Simulation summary

We ran r2SCAN on ReAlSi (P4/nmm, #129) and found that its volume is 13.5 Å³/atom.
When TmTa3S6 (R32) is calculated with r2SCAN, the density is 7.67 g/cm³ and the energy above competing phases is -35 meV/atom.